Computed values

r²SCAN ΔSCF on r²SCAN+rVV10 geometries gives an F atom (bonded to Hf of the surface; accepting an H bond from O) of reacted NF3 (split into FNO (with O from the slab, with no bond to the surface) and 2 × F (on Hf)) on hydroxylated monoclinic HfO2(-111) slab carrying 2.3 terminal OH groups, 2.3 bridging OH groups and 2.3 H2O molecules per square nanometer of surface (coverage 0.76 per nm²) (remark: its lab check passed, but had no case like this; other products may be lower) a F 1s binding energy (referenced to the vacuum level of the adsorbate-free surface, calibrated to one measured line) of 689.10 eV.

PBEsol ΔSCF on r²SCAN+rVV10 geometries gives a surface F atom (bonded to Al, and to Si of the adsorbate; level with the adsorbate-free surface's top heavy atom) beside reacted SiH2Cl2 (split into ClH2Si (on Al and F) and Cl (on Al)) on AlN(0001) with 0.75 F per top-layer Al atom (coverage 1.00 per nm²) (remark: its lab check passed, but had no case like this; the slab has an unscreened polarization field; the slab's own field lowers the top's lines by roughly 0.55 eV against the substrate's; other products may be lower) a F 1s binding energy (referenced to the vacuum level of the adsorbate-free surface, calibrated to one measured line) of 694.61 eV.

r²SCAN ΔSCF on r²SCAN+rVV10 geometries gives an F atom (in F5W; bonded to W) of the adsorbed product of the step WF6 → WF5* + F* on pristine cobalt (0001) substrate (coverage 1.19 per nm²) (remark: its lab check passed, but had no case like this; the product may have lower forms) a F 1s binding energy (referenced to the Fermi level, calibrated to one measured line) of 684.25 eV.